Simulation summary

Compound & Symmetry & Method & Result \\
\hline
orthorhombic Rb$_2$Cd$_3$(SO$_4$)$_3$(OH)$_2$·2H$_2$O & #36 & r2SCAN & electron mass parallel to the c-axis 0.49 m_e; effective electron mass in the b direction 0.56 m_e; m$_e$*[100] 0.72 m_e \\
trigonal Tl$_2$Pd$_3$PtS$_6$ & #164 & r2SCAN & Tl-site V$_{zz}$ -17.1 ×10²¹ V/m²; EFG asymmetry (Tl) 0.00; S-site V$_{zz}$ -5.13 ×10²¹ V/m²; EFG asymmetry (S) 0.52; magnitude of the S quadrupole coupling constant 8.61 MHz; S NQR frequency ν$_{NQR}$ (highest line) 4.50 MHz \\